Simulation summary

Compound & Space group & System & Functional & Computed E$_g$ [eV] & expt. \\
\hline
InAl2C & P63/mmc & at 6 GPa & hybrid DFT (HSE06) & 0.00 & - \\
InSb & P6$_3$/mmc, no. 194 & - & SCAN+rVV10 & 0.00 & InSb (F-43m): band gap = 0.17 eV (298 K, direct) \\
C6H4BrNO & P21 & at 8 GPa & rVV10 & 0.66 & - \\
ScMn$_2$ & Fd$\bar{3}$m, no. 227 & on the lattice of ScOs2 & HISS & 0.00 & - \\
GeAl$_2$S$_4$ & C2/m, no. 12 & - & vdW-DF-cx & 0.32 & - \\
C$_6$H$_{16}$Cu$_2$N$_2$O$_{12}$ & P$\bar{1}$, no. 2 & - & rev-vdW-DF2 & 0.46 & - \\
C$_{10}$H$_9$N$_3$ & P$\bar{1}$, no. 2 & at 1 GPa & r2SCAN+rVV10 & 2.75 & - \\
Hg2Zn3Se2STe2 & P1 & P1 order with 59% unlike pairs & DFT-PBEsol & 0.00 & - \\
Ta$_2$Ni$_{12}$Si$_7$ & P$\bar{3}$, no. 147 & - & DFT-PBEsol & 0.00 & - \\
Ga2Se2Te & I41md & +1.5% biaxial strain in the (001) plane, other dimensions held & r2SCAN+D3(BJ) & 2.15 & - \\
Sc$_2$In$_2$Al$_3$N$_7$ & Cm, no. 8 & -1.6% uniaxial strain along [010] & hybrid DFT (HSE06) & 3.03 & - \\
Cu2CrGeSe4 & I-42m & on the lattice of Cu2CrSiSe4 & PBEsol+DMFT & 0.00 & - \\